Compound	System	Functional	Remark	Result
Cu_5 adsorbed on a 2D h-BN monolayer	lowest-lying isomer found, unreacted with the support	r2SCAN+rVV10	this method missed its lab check	energy per atom to break the cluster up completely into isolated adatoms on the surface 1.55 eV; energy to remove one atom from the cluster as an isolated adatom 1.98 eV; energy per atom relative to the bulk metal 2.01 eV; binding energy per atom relative to free atoms (positive = bound) 2.13 eV; splitting energy into 3-atom + 2-atom adsorbed clusters 2.09 eV
a 6-atom W cluster on monolayer WSe2	lowest form found, unreacted with the surface	DFT-PBEsol	the same calculation in r2SCAN+rVV10 missed its lab check; rests on an intact structure that is metastable against reacting with the surface	energy per atom to break the cluster up completely into isolated adatoms on the surface 4.24 eV; energy to remove one atom from the cluster as an isolated adatom 5.97 eV; splitting energy into 4-atom + 2-atom adsorbed clusters 6.97 eV